Computed values

* abstraction reaction SiCl(CH3)3 + CH3 → Si(CH3)3 + CH3Cl in the gas phase: transition-state theory with Eckart tunneling on PW6B95-D3(BJ)//ωB97X-D3(BJ) log10 of the high-pressure-limit rate constant (cm³ molecule⁻¹ s⁻¹) at 100 °C -33.2, log10 of the high-pressure-limit rate constant (cm³ molecule⁻¹ s⁻¹) at 200 °C -28.9, log10 of the high-pressure-limit rate constant (cm³ molecule⁻¹ s⁻¹) at 300 °C -26.0, log10 of the high-pressure-limit rate constant (cm³ molecule⁻¹ s⁻¹) at 400 °C -24.0
* homogeneous gas-phase protolytic reaction between Ti(CH3)Cl3 and HI producing Ti(CH3)Cl2I and HCl: ωB97M-V//ωB97X-D3(BJ) (remark: this method missed its lab check on activation energies) Δ‡H at 298 K (singlet PES, referenced to separated reactants) 62.9 kJ/mol
* Si-I, substitutional arsenic paired with substitutional arsenic (AsSi–AsSi), N↑ − N↓ equivalent to 1 μB at q = +1 and 0 μB at q = 0: r2SCAN meta-GGA (remark: it has rearranged away from the named sites; the pair isn't bound at some charges; such values missed their lab check) relaxation energy in charge state +1, from the equilibrium geometry of charge state 0 0.68 eV, relaxation energy in charge state 0, from the equilibrium geometry of charge state +1 0.01 eV
* wurtzite GaN co-doped with Li (8.33% of cation sites) and Ti (16.7% of cation sites), zero external stress, random alloy modelled by one Ga36Ti8Li4N48 SQS: r2SCAN+rVV10 calculated density 5.425 g/cm3, effective frequency of polar phonons polarized perpendicular to c 539 cm-1, ω_eff,∥ of the polar phonons (∥ c) 508 cm-1